Calculated properties

[r2SCAN] WRe (Cmme): ρ = 20.01 g cm⁻³, signed distance to the hull of all other phases (positive above) = 136 meV per atom, cohesive energy (E_coh) = 7.63 eV atom⁻¹, DOS at the Fermi level = 0.77 per eV per atom
[r2SCAN] Na2TlVO4 (#121): ρ = 4.93 g cm⁻³, signed distance to the hull of all other phases (positive above) = 11 meV per atom, cohesive energy (E_coh) = 4.64 eV atom⁻¹
[r2SCAN] Sc2TaC2 (P-3m1): ρ = 6.79 g cm⁻³, signed distance to the hull of all other phases (positive above) = -56 meV per atom, cohesive energy (E_coh) = 7.01 eV atom⁻¹, DOS at the Fermi level = 0.29 per eV per atom
[r2SCAN] ZnTa2O6 (#162): ρ = 8.35 g cm⁻³, signed distance to the hull of all other phases (positive above) = 95 meV per atom, cohesive energy (E_coh) = 6.52 eV atom⁻¹
[r²SCAN+rVV10] Y2MgHfTe6 (#162): ρ = 6.01 g cm⁻³, cohesive energy (E_coh) = 4.51 eV atom⁻¹
[r2SCAN] RuSbAs (#19): ρ = 8.63 g cm⁻³, signed distance to the hull of all other phases (positive above) = 24 meV per atom, cohesive energy (E_coh) = 4.25 eV atom⁻¹ [measured: RuSbAs (loellingite, Pnnm): density 8.45 g/cm³ (298 K)]
[PBEsol] CaSn (Cmcm): ρ = 4.49 g cm⁻³, DOS at the Fermi level = 0.51 per eV per atom
[r2SCAN] HfTi4Ni15 (#83): ρ = 8.92 g cm⁻³, signed distance to the hull of all other phases (positive above) = 24 meV per atom, cohesive energy (E_coh) = 5.19 eV atom⁻¹, DOS at the Fermi level = 0.17 per eV per atom
[r2SCAN] RbSr3AsI4 (#11): ρ = 3.89 g cm⁻³, signed distance to the hull of all other phases (positive above) = 29 meV per atom, cohesive energy (E_coh) = 3.34 eV atom⁻¹
[r²SCAN+U] Al4Mo2O9 (P-3c1): ρ = 5.13 g cm⁻³, signed distance to the hull of all other phases (positive above) = 22 meV per atom
[r2SCAN] OsIr2 (#63): ρ = 22.48 g cm⁻³, signed distance to the hull of all other phases (positive above) = 43 meV per atom, cohesive energy (E_coh) = 7.42 eV atom⁻¹, DOS at the Fermi level = 0.98 per eV per atom
[r2SCAN] SrCa2MoO6 (P-1): ρ = 4.12 g cm⁻³, signed distance to the hull of all other phases (positive above) = 53 meV per atom, cohesive energy (E_coh) = 5.75 eV atom⁻¹
[r2SCAN] La2GeSi (#11): ρ = 5.94 g cm⁻³, signed distance to the hull of all other phases (positive above) = 30 meV per atom, cohesive energy (E_coh) = 4.96 eV atom⁻¹
[r2SCAN] MgGa14TcN16 (Cm): ρ = 5.93 g cm⁻³, signed distance to the hull of all other phases (positive above) = 78 meV per atom, cohesive energy (E_coh) = 4.45 eV atom⁻¹
[r2SCAN] MoPd (#129), no spin: ρ = 11.10 g cm⁻³, cohesive energy (E_coh) = 4.88 eV atom⁻¹, DOS at the Fermi level = 0.659 per eV per atom
[r²SCAN+rVV10] CsHS4 (P1): ρ = 2.82 g cm⁻³, signed distance to the hull of all other phases (positive above) = 33 meV per atom, cohesive energy (E_coh) = 3.04 eV atom⁻¹